Computed values

a lone Ag adatom at a square-microfaceted A step on Ti(0001) was studied in PBEsol, where its d(Ti)_min at the bottom of the step equals 2.74 Å and its magnitude of the Hirshfeld spin moment at the step's foot equals 0.02 Bohr magnetons.